DFT results

alumina (Al₂O₃) [#167], corundum structure, (112̄0)[11̄00] shear, all other stress components relaxed | r2SCAN | interatomic distance of the most elongated Al-O neighbor pair at 0% applied shear strain 1.967 angstrom | interatomic distance of the most elongated Al-O neighbor pair at 1.4% applied shear strain 1.978 angstrom | interatomic distance of the most elongated Al-O neighbor pair at 3.5% applied shear strain 1.996 angstrom | interatomic distance of the most elongated Al-O neighbor pair at 7% applied shear strain 2.034 angstrom | interatomic distance of the most elongated Al-O neighbor pair at 10.5% applied shear strain 2.083 angstrom | interatomic distance of the most elongated Al-O neighbor pair at 14% applied shear strain 2.154 angstrom